Calculations on thermal ALD cycle W(CH3)6/purge/1,3-cyclohexadiene/purge for W growth on W(110) (doses: 10 Pa for 2 s then 100 Pa for 10 s, with 5 s purges, chd: 1,3-cyclohexadiene) with a mean-field microkinetic model on RPBE//rev-vdW-DF2 (worse than guessing on published processes) (remark: this model missed its lab check; the model has no sink for the precursor's carbon, so any that stays limits growth; saturation is unsure, as dense layers rebuild the surface; no growth of W, with solid WC favoured; that may be false, as this functional puts deposition too far uphill) yield a net W growth per cycle (100 °C) of 0.00 atoms/nm², a net W growth per cycle (300 °C) of 0.00 atoms/nm² and a net W growth per cycle (400 °C) of 0.00 atoms/nm².